Calculated properties

## am-Al2O3 with a surface OH concentration of 7.2 per nm², O atom (in a molecule with no bond to the surface; bonded to C; one of 3 alike) of intact adsorbed tricarbonyl(1,3-cyclohexadiene)ruthenium, 0.90 nm⁻² coverage
r2SCAN on r2SCAN+rVV10 geometries results
remark: one small patch, and a learned potential made the glass; the surface is metastable, as it has a lower form
Bader charge of O (ground state): -1.17 e
Bader charge of O (with the core hole, counting its charge): -0.71 e
adsorbate's gain of Bader electrons with the core hole (which overstates the charge transfer): 0.06
range of the initial-state O 1s shifts over the like atoms (highest less lowest): 0.23 eV

## amorphous InGaO_x (In/Ga = 1/5), In atom (bonded to 7 O; to 6 O without the defect; 2.68 Å from the defect) at interstitial H (charge -1; as a hydroxyl; nearest metals Ga at 2.6 Å, In at 2.7 Å, Ga at 2.8 Å, Ga at 3.1 Å and Ga at 3.2 Å)
LAK on r2SCAN geometries results
remark: such values missed their lab check, which had only other elements; a learned potential made the glass; metals trap two of the electrons, and in HSE06 such forms are almost never as stable as charge +1; includes a lasting rearrangement of the glass; the sign means little, as η is near 1
quadrupole coupling C_Q of ¹¹⁵In: 142 MHz

## bare, unpassivated (001) surface of the C54 polymorph of TiSi2, surface Si atom (bonded to 2 Si and 4 Ti, and to O of the adsorbate; 0.1 Å below the adsorbate-free surface's top heavy atom) beside reacted SO2 (split into 2 × O (on Si and Ti) and S (on Si and Ti)), 0.64 nm⁻² coverage
RPBE ΔSCF on r2SCAN+rVV10 geometries results
remark: its lab check passed, but had no case like this; the thin slab distorts; the surface is metastable, as it has a lower form; other products may be lower
core-level Si 2p3/2 binding energy (from the Fermi level, calibrated to one measured line): 99.91 eV
core-level Si 2p3/2 binding-energy shift (relative to the substrate's own line): 0.83 eV

## reaction Sc(Me-amd)3(g) + SiHCl3(g) → ScSi(s) + 4 C2H2(g) + 4 HCN(g) + 13/2 H2(g) + N2(g) + 3 HCl(g), Me-amd: N,N'-dimethylacetamidinate
rev-vdW-DF2 results
remark: this method missed its lab check, putting depositions too far uphill
electronic reaction energy: 23.08 eV
reaction free energy with each gas at 1 bar (200 °C): 9.65 eV
reaction free energy with each gas at 1 bar (300 °C): 7.34 eV
reaction free energy with each gas at 1 bar (400 °C): 5.01 eV

## clean Si(100) surface with the p(2×2) buckled-dimer reconstruction, one impact of a neutral 25 eV Kr atom, normal incidence, impact parameters 1.79 Å to top-layer Si and 0.84 Å to Si at depth 1.4 Å, slab at 0 K, depth measured from the topmost host atom, positive inward
r2SCAN molecular dynamics results
remark: one trajectory, not a mean
kinetic energy of the slab (at 461.9 fs): 6.72 eV

## Zr diffusion in bulk Rh
PBEsol results
remark: the same calculation in r2SCAN missed its lab check
migration barrier of the pair of substitutional Zr and a vacancy on Rh sites: 1.94 eV

## bare (0001) β-Si3N4, Ta atom (bonded to 5 Cl, and to N of the surface) of intact adsorbed TaCl5, 0.67 nm⁻² coverage
r2SCAN ΔSCF on r2SCAN+rVV10 geometries results
remark: not checked against measurements; the surface is metastable, as it has a lower form; partly dissociated, with a bond stretched by over 18%; less sure for a transition metal in a compound
initial-state part of the Ta 4f7/2 shift (relative to Ta bonded to 5 Cl in gaseous TaCl5): 0.53 eV

## ferroelectric orthorhombic HfO2, N incorporated on the O sublattice paired with Al incorporated on the Hf sublattice (N_O–Al_Hf), q = +3, S = 1/2, 3-fold coordinated O site with a mean Hf–O distance of 2.10 Å, approximate C1 symmetry
r2SCAN on HSE06 geometries results
remark: the electron may be partly the host's own
net spin on all the Al atoms: 0.02 electrons
net spin on all the Hf atoms: 0.02 electrons
net spin on all the N atoms: 0.57 electrons
net spin on all the O atoms: 0.40 electrons